Calculated properties

crystal & symmetry & system & functional & remark & result \\
\hline
cubic yttrium sesquioxide & Ia$\bar{3}$ & Zr at the Y position complexed with an O self-interstitial, charge +1, on the Y site with 6 O at 2.25 to 2.33 Å, atom: Y with 7 O at 2.24 to 2.50 Å, 2.4 Å from the defect & r2SCAN ΔSCF & such values missed their lab check, which had only other elements & Y 3d core-level shift relative to the same site in the perfect crystal 0.58 eV; Y 3d BE shift referenced to the mean over Y sites in the pristine host 0.56 eV; Y 3d BE shift due to initial-state effects, relative to the same lattice site in the pristine bulk 0.61 eV; final-state relaxation contribution to the Y 3d BE shift from the perfect-lattice value at the same site -0.03 eV \\
α-aluminum(III) oxide & - & Y at the Al position complexed with Zr at the Al position, charge +1, atom: Y with 9 O at 2.05 to 2.99 Å, part of the defect & PBEsol ΔSCF on r2SCAN geometries & such values missed their lab check, which had only other elements & Y 3d BE shift referenced to the yttrium-on-aluminum defect with charge 0 0.48 eV \\
monoclinic hafnium(IV) oxide & - & S at the O position complexed with Y at the Hf position, charge +1, on the O site with 3 Hf at 2.04 to 2.14 Å, atom: Y with 6 O at 2.12 to 2.32 Å and 1 S at 2.71 Å, part of the defect & r2SCAN ΔSCF & such values missed their lab check, which had only other elements & Y 3d BE shift referenced to the yttrium-on-hafnium defect with charge -1 0.80 eV; initial-state contribution to the Y 3d core-level shift relative to substitutional Y on the Hf site in charge state -1 0.88 eV; final-state relaxation contribution to the Y 3d BE shift (reference: Y on the Hf sublattice at charge -1) -0.08 eV \\